* CuInSiGeO6 in No. 146: SG4 density of states within about 0.4 eV of the Fermi level 0.645 states/eV per atom, energy of mixing from CuInGe2O6 and CuInSi2O6 in the R3 structure 6.210 meV/atom
* HfVCS in No. 187, cell parameters taken from HfNbCS: r²SCAN density of states within about 0.2 eV of the Fermi level 0.493 states/eV per atom
* AlB2-type HfB2: rMS-RPBEl density of states within about 0.2 eV of the Fermi level 0.097 states/eV per atom
* VRu2 in No. 71: rev-vdW-DF2 density of states within about 0.2 eV of the Fermi level 1.382 states/eV per atom, mean Fermi velocity 3.303 10⁵ m/s
* Cu2NiSiO4 in No. 10, uniaxially strained by -1.6% along [001]: LAK largest spin moment on one atom 1.647 μB
* InAg3 in No. 47: HSE (remark: doubtful: it includes the strain energy of another functional's geometry) formation energy -0.03 eV per atom
* RhCu2Al3 in No. 65: MACE-MPA-0 (machine-learned potential) lowest optical phonon at the zone centre (negative if imaginary) 44.47 cm⁻¹
* Y3Ru2Au in No. 123, uniaxially strained by +1.5% along [100]: HSE volume 20.7 Å³ per atom
* NaGeP in No. 160: N12 (remark: without LO-TO splitting) highest zone-center phonon frequency 367 cm⁻¹
* RaSrSe2 in No. 166: DD-r²SCANH calculated band gap 3.68 eV
* VMo2 in No. 139: SCAN+rVV10 volume 14.7 Å³ per atom
* MgYCu2 in No. 225, cell parameters taken from MgYAu2: r²SCAN density of states within about 0.2 eV of the Fermi level 0.795 states/eV per atom, mean Fermi velocity 4.767 10⁵ m/s, Drude plasma energy (mean over directions) 5.396 eV, resistivity times mean free path, ρλ (mean over directions) 10.00 10⁻¹⁶ Ω m²
* Mo2W5 in No. 166, cell parameters taken from Ta2W5: r²SCAN (remark: without LO-TO splitting) highest zone-center phonon frequency 225 cm⁻¹
* W2S3Te in No. 156, uniaxially strained by +2% along [11-20]: r²SCAN+D3(BJ) energy relative to the unstrained cell 4.979 meV/atom, uniaxial stress, positive in tension 3.982 GPa
* Co4PdPt3 in No. 139: EAM (force field) volume 12.9 Å³ per atom
* B11 TiAg, uniaxially strained by +1.6% along [110]: LDA density of states within about 0.2 eV of the Fermi level 0.494 states/eV per atom, mean Fermi velocity 3.620 10⁵ m/s